A neutral Ta monovacancy (site 2 of 2) in HfTaNbN3 (space group P3m1) (48-atom supercell, elemental reference states) was studied in MACE-MPA-0 (machine-learned potential), where its formation enthalpy equals 1.68 eV.
A neutral Si-on-Ge antisite (next to 4 Si) in Ge4Si9C (space group Cm) (28-atom cell, from the pure elements) was studied in PBEsol, where its formation enthalpy equals -0.07 eV.
Within r²SCAN, LaRhAl2 (space group Cmcm) is found to have an average DOS within approximately ±0.2 eV of the Fermi level of 0.552 states/eV per atom.
Within r²SCAN, a Sc atom occupying a Ba lattice site in tetragonal BaO2 (space group I4/mmm) (x_Sc = 8.33%) is found to have a total spin magnetic moment of the cell of 1 μB and a largest atomic spin magnetic moment of 0.645 μB.